Calculated properties

RPBE run on W/Ag(2 ML)/Pt(111) (single adatom, pseudomorphic film) (remark: not checked against measurements; the added element's arrangement is assumed) finished: hopping diffusion barrier E_hop along the lowest-barrier direction = 0.035 eV
r2SCAN+rVV10 run on isolated Au adatom on Cu(110) under 3% biaxial compressive strain (remark: not checked against measurements) finished: hopping diffusion barrier E_hop along the lowest-barrier direction = 0.417 eV, Ed (hopping, second easiest direction) = 0.972 eV, Ea for exchange with a surface atom = 0.243 eV
r2SCAN+rVV10 run on Ge monomer on Pd(111) (remark: this method missed its lab check on barriers; the slab's magnetism may be an artefact) finished: hopping diffusion barrier E_hop along the lowest-barrier direction = 0.223 eV
GGA-PBEsol run on Na/1T-HfS2 monolayer (single adatom) (remark: the same calculation in r2SCAN+rVV10 missed its lab check on barriers) finished: hopping diffusion barrier E_hop along the lowest-barrier direction = 0.130 eV
r2SCAN+rVV10 run on a single Pt adatom on Ru(10-10) (remark: this method missed its lab check on barriers; the slab's magnetism may be an artefact) finished: hopping diffusion barrier E_hop along the lowest-barrier direction = 0.451 eV, Ed (hopping, second easiest direction) = 1.264 eV, Ea for exchange with a surface atom = 1.910 eV
RPBE run on isolated W adatom on 2 ML of pseudomorphic W on Ta(110) (remark: not checked against measurements; the added element's arrangement is assumed) finished: hopping diffusion barrier E_hop along the lowest-barrier direction = 0.981 eV
rev-vdW-DF2 run on H/1T-SnS2 monolayer (single adatom) (remark: the same calculation in r2SCAN+rVV10 missed its lab check on barriers) finished: hopping diffusion barrier E_hop along the lowest-barrier direction = 0.418 eV
rev-vdW-DF2 run on one Mg adatom on 4H-polytype SiC(0001) with every top Si capped by one H (remark: the same calculation in r2SCAN+rVV10 missed its lab check on barriers; a barrier under about 0.01 eV isn't resolved) finished: hopping diffusion barrier E_hop along the lowest-barrier direction = 0.007 eV
r2SCAN+rVV10 run on isolated Ni adatom on W(110) under 1.5% biaxial compressive strain (remark: not checked against measurements) finished: hopping diffusion barrier E_hop along the lowest-barrier direction = 0.505 eV
r2SCAN+rVV10 run on Ge adatom on bare TiN(111), Ti-terminated (remark: this method missed its lab check on barriers; the program warned about an electronic state; the slab's magnetism may be an artefact) finished: hopping diffusion barrier E_hop along the lowest-barrier direction = 0.237 eV
GGA-PBEsol run on Ti/ML-WS2 (single adatom) at 3% biaxial tension (remark: the same calculation in r2SCAN+rVV10 missed its lab check on barriers; a closer site of lower spin may have been missed) finished: hopping diffusion barrier E_hop along the lowest-barrier direction = 0.639 eV
GGA-PBEsol run on H₁ on the siloxane-bridged α-quartz SiO2(0001) surface (remark: the same calculation in r2SCAN+rVV10 missed its lab check on barriers; the search for paths was incomplete) finished: hopping diffusion barrier E_hop along the lowest-barrier direction = 0.002 eV
GGA-PBEsol run on isolated Ag adatom on Au(111) under 3% biaxial tensile strain (remark: not checked against measurements) finished: hopping diffusion barrier E_hop along the lowest-barrier direction = 0.110 eV
RPBE run on Mg monomer on Hf(0001) (remark: the same calculation in r2SCAN+rVV10 missed its lab check on barriers; the slab's magnetism may be an artefact) finished: hopping diffusion barrier E_hop along the lowest-barrier direction = 0.094 eV
r2SCAN+rVV10 run on a single Pb adatom on Ir(100) (remark: this method missed its lab check on barriers) finished: hopping diffusion barrier E_hop along the lowest-barrier direction = 0.543 eV
r2SCAN+rVV10 run on a single Hf adatom on bare AlN(10-10) (remark: this method missed its lab check on barriers; the adatom is metastable, as it's lower once it enters or rearranges the surface; assumes that the spin changes freely along the path) finished: hopping diffusion barrier E_hop along the lowest-barrier direction = 1.077 eV, Ed (hopping, second easiest direction) = 3.311 eV
r2SCAN+rVV10 run on Na adatom on bare RuAl(110) (remark: this method missed its lab check on barriers; the program warned about an electronic state; the slab's magnetism may be an artefact) finished: hopping diffusion barrier E_hop along the lowest-barrier direction = 0.072 eV, Ed (hopping, second easiest direction) = 0.130 eV
r2SCAN+rVV10 run on individual zinc atom on otherwise adsorbate-free germanium (100) with rows of buckled dimers forming a p(2×2) structure (remark: this method missed its lab check on barriers; a lower route may have been missed) finished: hopping diffusion barrier E_hop along the lowest-barrier direction = 0.497 eV, Ed (hopping, second easiest direction) = 0.801 eV
rev-vdW-DF2 run on lone hydrogen adatom on monolayer MoSe2 (remark: the same calculation in r2SCAN+rVV10 missed its lab check on barriers) finished: hopping diffusion barrier E_hop along the lowest-barrier direction = 1.072 eV
GGA-PBEsol run on N monomer on Rh(100) (remark: the same calculation in r2SCAN+rVV10 missed its lab check on barriers) finished: hopping diffusion barrier E_hop along the lowest-barrier direction = 0.696 eV
r2SCAN+rVV10 run on a single Cr adatom on bare NiSi(010), in the setting Pnma, whose b is the shortest axis (remark: this method missed its lab check on barriers; the adatom is metastable, as it's lower once it enters or rearranges the surface; the thin slab distorts; the surface is metastable, as it has a lower form) finished: hopping diffusion barrier E_hop along the lowest-barrier direction = 0.882 eV, Ed (hopping, second easiest direction) = 1.442 eV
r2SCAN+rVV10 run on one chromium atom adsorbed on the bare (001) face of β-phase Mo2N (remark: this method missed its lab check on barriers; the slab's magnetism may be an artefact) finished: hopping diffusion barrier E_hop along the lowest-barrier direction = 0.440 eV
RPBE run on Cu monomer on Nb(100) (remark: the same calculation in r2SCAN+rVV10 missed its lab check on barriers) finished: hopping diffusion barrier E_hop along the lowest-barrier direction = 0.541 eV, Ea for exchange with a surface atom = 1.038 eV
RPBE run on single Co adatom on Mo(110) with Ta in a quarter of its top layer (remark: not checked against measurements; functionals disagree on its spin; the added element's arrangement is assumed) finished: hopping diffusion barrier E_hop along the lowest-barrier direction = 0.611 eV
GGA-PBEsol run on S monomer on Os(0001) (remark: the same calculation in r2SCAN+rVV10 missed its lab check on barriers) finished: hopping diffusion barrier E_hop along the lowest-barrier direction = 0.614 eV
r2SCAN+rVV10 run on individual indium atom on otherwise adsorbate-free silicon (100) with rows of buckled dimers forming a p(2×2) structure (remark: this method missed its lab check on barriers; may depend on the cell and k-mesh) finished: hopping diffusion barrier E_hop along the lowest-barrier direction = 0.298 eV, Ed (hopping, second easiest direction) = 0.336 eV
r2SCAN+rVV10 in VASP run on lone gallium adatom on monolayer WSe2 (remark: this method missed its lab check on barriers) finished: hopping diffusion barrier E_hop along the lowest-barrier direction = 0.133 eV
r2SCAN+rVV10 run on a single Ni adatom on monolayer MoTe2 (remark: this method missed its lab check on barriers; the adatom is metastable, as it's lower once it enters or rearranges the surface; it may sink or react before it hops) finished: hopping diffusion barrier E_hop along the lowest-barrier direction = 1.091 eV
r2SCAN+rVV10 run on V adatom on bare TaC(100) (remark: this method missed its lab check on barriers) finished: hopping diffusion barrier E_hop along the lowest-barrier direction = 0.271 eV
rev-vdW-DF2 run on isolated Sn atom adsorbed on diamond(111) capped by a full monolayer of H, one per top C atom (remark: the same calculation in r2SCAN+rVV10 missed its lab check on barriers; the search for paths was incomplete; a saddle lies slightly off the traced path) finished: hopping diffusion barrier E_hop along the lowest-barrier direction = 0.005 eV
rev-vdW-DF2 run on Na/θ-TaN(0001) (single adatom, clean Ta-terminated surface) (remark: the same calculation in r2SCAN+rVV10 missed its lab check on barriers) finished: hopping diffusion barrier E_hop along the lowest-barrier direction = 0.026 eV
HSE06//r2SCAN+rVV10 run on a single Y adatom on bare MgO(100) (remark: the same calculation in r2SCAN+rVV10 missed its lab check on barriers) finished: hopping diffusion barrier E_hop along the lowest-barrier direction = 0.753 eV